Calculated properties

| Formula | Symmetry | Case | Method | Remark | Result | experimental value |
|---|---|---|---|---|---|---|
| Nb2CN | R-3m | neutral Nb vacancy, 28-atom cell, from the pure elements | r2SCAN+SOC | doubtful: it includes the strain energy of another functional's geometry | formation energy 2.1 eV | - |
| GaAlF6 | R-3, rhombohedral | neutral native Ga interstitial, 32 atoms per supercell | r2SCAN | doubtful | net spin moment of the cell 0.290 μB; largest spin moment on one atom 0.029 μB | - |
| LaB6 | Pm-3m, cubic | - | AM05 | doubtful: it includes the strain energy of another functional's geometry | formation energy -0.5 eV per atom | formation enthalpy -400.4 kJ/mol (298 K, solution calorimetry in Pt) |
| Nb3VN4 | P-6m2 | (11-20) surface, 7.3 Å film | PBEsol | - | calculated band gap 0.0 eV | - |